gas-phase dissociative electron attachment e⁻ + ZnMe(OiPr) → Zn(OiPr) + CH3⁻ / r²SCAN-D4//ωB97X-D3(BJ) (remark: not checked against measurements) / thermochemical onset at 0 K 3.12 eV
bare W(110) slab, reaction [C5H7O2]* + MoOF4 → F* + [C5H7O2]MoOF3* at a full inhibitor layer of acetylacetone (enol) (bound by Hacac → C5H7O2* + ½ H2; 2.7 per nm²), cell footprint 1.48 nm², gas pressure set to 10 Pa / transition-state theory on optB88-vdW//r²SCAN+rVV10 (remark: not checked against measurements; an unconfirmed saddle; the adsorbed precursor is ionized, so this holds only at about one per cell; the product can fall back, so it assumes a further step that takes 1 s; with estimated vibrations) / log10 of the net rate per site in s⁻¹ at 250 °C, for this reaction in the absence of competing ones -13.0 / log10 of the net rate per site in s⁻¹ at 400 °C, for this reaction in the absence of competing ones -13.2 / log10 of the net rate per site in s⁻¹ at 550 °C, for this reaction in the absence of competing ones -13.2
aqueous oxidation of the Si-H bond of Si(OSiH3)3-H (a cluster model of silicon's native oxide) by H2O2, 3 more waters included explicitly, 1 mol dm⁻³ etchant, oxidation proceeds stepwise / DLPNO-CCSD(T)/CBS//B3LYP-D4 plus ωB97M-V/SMD solvation (remark: this method missed its lab check) / Gibbs free energy of association of the separated reactants into the reactant complex at 25 °C 39.3 kJ/mol / Gibbs free energy of the intermediate (adduct) relative to the separated reactants at 25 °C 102.8 kJ/mol / Gibbs free energy of TS2 (H–O formation, Si–H and O–O cleavage, H transfer) relative to the separated reactants at 25 °C 126.7 kJ/mol / relative Gibbs energy of the post-reaction complex (25 °C, separated reactants as zero) -429.4 kJ/mol
gas-phase reaction GeH3(NEtMe) → GeH2 + HNEtMe / transition-state theory on PBE0-D3(BJ) (remark: not checked against measurements) / log10 k_uni (s⁻¹) in the high-pressure limit at 200 °C -9.4 / log10 k_uni (s⁻¹) in the high-pressure limit at 300 °C -5.4 / log10 k_uni (s⁻¹) in the high-pressure limit at 400 °C -2.6
4H-carborundum, Al(Si)–O(C) pair, 4H polytype, charge -1, C1 symmetry, atom: the defect's O, with 2 Si and 1 Al as neighbours / r2SCAN (remark: the structure may be metastable in r2SCAN) / highest local vibrational mode (LVM) frequency with only this atom allowed to move 650 cm⁻¹ / ν̃_E (intermediate-stiffness axis, all other atoms fixed) 534 cm⁻¹ / ν̃_E (softest axis, all other atoms fixed) 353 cm⁻¹
Cu (copper) (Fm-3m, no. 225), Bi_Cu at the (111) extrinsic stacking fault / RPBE on r²SCAN geometries (remark: not checked against measurements) / segregation energy at the site closest to the fault plane (negative = bound) -0.091 eV
gaseous AlH2(Me-amd), 10 Pa in 100 Pa of N2, Me-amd: N,N'-dimethylacetamidinate / unimolecular rate theory on r²SCAN-D4//PBE0-D3(BJ) (remark: the same calculation in ωB97M-V missed its lab check on main-group rates) / log10(total rate constant/s⁻¹) for single-step unimolecular thermal decomposition at 100 °C -16.3 / log10(total rate constant/s⁻¹) for single-step unimolecular thermal decomposition at 200 °C -10.4 / log10(total rate constant/s⁻¹) for single-step unimolecular thermal decomposition at 300 °C -6.5 / log10(total rate constant/s⁻¹) for single-step unimolecular thermal decomposition at 400 °C -3.7 / temperature needed for one-step unimolecular decomposition at a total rate of 0.01 s⁻¹ 475 °C
gaseous NI3, name: nitrogen triiodide / B2GP-PLYP-D3(BJ)//ωB97X-D3(BJ) (remark: not checked against measurements) / adiabatic ionization energy 8.21 eV / E(neutral) − E(anion) with both at the neutral equilibrium geometry 2.09 eV / adiabatic electron affinity EA_ad 2.65 eV / VDE (anion) 2.63 eV
La–Ir pair (neutral atoms, isolated), lowest potential curve found, separated-atom asymptote set to zero / scalar-relativistic LDA (remark: not checked against measurements; lacks spin-orbit coupling, which matters here) / V(r = 1.1 Å) 188.7 eV / V(r = 1.2 Å) 113.1 eV / V(r = 1.3 Å) 66.21 eV / V(r = 1.4 Å) 36.89 eV / V(r = 1.5 Å) 18.40 eV / V(r = 1.6 Å) 6.743 eV
OH-terminated SiO2(101) (α-cristobalite, single silanols, 4.9 OH nm⁻²), etch step (*O)SiF3 + HBr(g) → *OH + SiBrF3(g) (HBr breaking the last Si-O back bond; once the site has reacted with 2 HF), supercell cross-section 1.63 nm² / RPBE//r²SCAN+rVV10 (remark: r2SCAN+rVV10 missed its lab check on barriers; a higher saddle may lie on the way; the saddle covers only a later part of the step) / barrier height above the first point on the reaction path 1.23 eV / transition state energy E_TS referenced to the free reactants 1.44 eV / effective activation energy E_a,eff (largest rise from any state to any subsequent state, desorption included) 1.44 eV
non-crystalline InGaZnO4 formed by cooling at 270 kelvin per picosecond, In atom (bonded to 7 O; 3.67 Å from the defect) at an O vacancy holding one H (charge -1; as H on metal; the missing O was bonded to 1 In, 1 Ga and 1 Zn; nearest metals Zn at 1.6 Å, In at 2.0 Å, Ga at 2.5 Å, Zn at 3.1 Å and Zn at 3.5 Å) / r2SCAN (remark: not checked against measurements; a learned potential made the glass; it may ionize in a larger cell; metals trap two of the electrons, and in HSE06 such forms are almost never as stable as charge +1; includes a lasting rearrangement of the glass; without the cell's charged background, about 0.2 eV higher per unit of positive charge; with the core hole its sign may differ) / initial-state In 1s core-level binding energy shift relative to the In average in the defect-free film 0.02 eV / initial-state indium 1s core-electron binding energy minus that of the same atom without the defect 0.17 eV
SiCl3I on the Si-terminated PtSi(011) surface (axes b < a < c) / RPBE//rev-vdW-DF2 (remark: the same calculation in rev-vdW-DF2 missed its lab check) / adsorption energy ΔE_ads (exothermic negative) 0.27 eV / formation energy with HCl(g), SiH4(g), HI(g) and H2(g) as reference species -2.34 eV
hydroxylated MgO(111), with 13.1 bridging OH per nm², band of the antisymmetric deformation of CH3 bonded to Si (6 modes per cell) at the reacting site after the step O-H* + SiMe3(NMe2) → O-SiMe3* + HNMe2, 0.9 nm² cell / r²SCAN+rVV10 (remark: such values missed their lab check in r2SCAN+rVV10; the product may have lower forms) / intensity-weighted band center in the harmonic approximation 1477 cm⁻¹ / harmonic frequency with H replaced by D 1066 cm⁻¹
the transition state of the gas-phase protolysis SiBr4 + HI → SiBr3I + HBr, singlet path / ωB97X-D3(BJ) / interatomic distance R(H-Br) of the incipient bond 1.94 Å / H–Br Mayer bond order (forming bond) 0.24
bare Si(100) in the p(2×2) buckled-dimer reconstruction, Br atom (in Br3Si; bonded to Si; one of 3 alike) of reacted SiBr4 (split into Br3Si (on Si) and Br (on Si)), coverage = 0.85/nm2 / HSE06 ΔSCF on r²SCAN+rVV10 geometries (remark: not checked against measurements; other products may be lower) / Br 3d5/2 binding energy shift relative to Br bonded to Si in gas-phase SiBr4 -1.68 eV
In-Zn-O in the amorphous phase (In:Zn at. ratio 1:1), O atom (bonded to 1 In and 3 Zn; 2.53 Å from the defect) at interstitial H (charge -1; as H on metal; nearest metals Zn at 1.6 Å, In at 1.9 Å, Zn at 2.4 Å, Zn at 2.7 Å and In at 2.8 Å) / r2SCAN (remark: not checked against measurements; a learned potential made the glass; usually not the lowest form at this charge; without the cell's charged background, about 0.2 eV higher per unit of positive charge; with the core hole its sign may differ) / initial-state O 1s core-level binding energy shift relative to the O average in the defect-free film 0.21 eV / initial-state oxygen 1s core-electron binding energy minus that of the same atom without the defect 0.07 eV